DFT results

| formula | space group | system | method | remark | isotropic ¹⁷⁷Hf hyperfine coupling a [MHz] | axial ¹⁷⁷Hf hyperfine coupling b (A∥ = a + 2b) [MHz] |
|---|---|---|---|---|---|---|
| monoclinic HfO2 | - | complex of a N-on-O substitution and H in an interstitial position, charge -1, spin 1/2, on the O site with 3 Hf at a mean 2.08 Å, about C1 symmetry, nucleus: Hf with 6 O at 2.11 to 2.25 Å, 1 N at 2.15 Å and 1 H at 2.39 Å, with the most spin | r²SCAN on HSE06 geometries | hardly checked against measurements for such a metal; this charge is never the stable one; the orbital term is left out, and may be large; the isotropic part lacks core polarization | -25.9 | 4.52 |
| HfO4Zr | Pc | complex of a C-on-O substitution and an O vacancy, polar orthorhombic phase, Hf and Zr in alternate (001) planes, charge +3, spin 1/2, on the O site with 1 Hf and 2 Zr at a mean 2.11 Å and the O site with 2 Hf and 1 Zr at a mean 2.11 Å, about C1 symmetry, nucleus: Hf with 5 O at 2.05 to 2.11 Å and 1 C at 2.19 Å, 2.19 Å from the atom with the most spin | hybrid DFT (HSE06) | the isotropic part lacks core polarization | 124 | 14.4 |
| hafnon (HfO4Si) | - | hafnium–oxygen divacancy, charge -3, spin 1/2, about Cs symmetry, nucleus: Hf with 8 O at 2.11 to 2.26 Å, 3.65 Å from the atom with the most spin | hybrid DFT (HSE06) | the isotropic part lacks core polarization | 31.3 | 2.23 |